First-principles data

| crystal | system | functional | remark | energy of reaction with all species adsorbed separately [eV] |
|---|---|---|---|---|
| reaction Si2H6* → 2 SiH3* on Rh(111) precovered with 1.3 hfac per nm² | 1.57 nm² cell, hfac: hexafluoroacetylacetonate | rev-vdW-DF2 | not checked against measurements; it may split as it lands | -4.70 |
| reaction CH3OH* → CH3* + OH* on Ru(0001) precovered with 3.1 Me-amd per nm² | 1.59 nm² cell, Me-amd: N,N'-dimethylacetamidinate | rev-vdW-DF2 | not checked against measurements | -0.78 |
| reaction of adsorbed ZrCl4 with adsorbed AlCl3 to adsorbed AlCl4 and adsorbed ZrCl3 on Al-terminated D0₂₃-ZrAl3(110) | - | optB88-vdW//rev-vdW-DF2 | this method puts whole depositions too far uphill | 0.92 |